Calculations on tricarbonyl(1,3-cyclohexadiene)ruthenium adsorbed on amorphous SiO2 with 4.1 OH per nm² (coverage 0.69 per nm², intact) with r2SCAN+rVV10 (remark: one small patch, and a learned potential made the glass; the surface is metastable, as it has a lower form) yield a minimum H-bond length, surface O-H···O (H···acceptor distance) of 1.79 Å, a maximum change in Ru–C bond length upon adsorption of -0.049 Å and a maximum change in C–O bond length upon adsorption of 0.021 Å.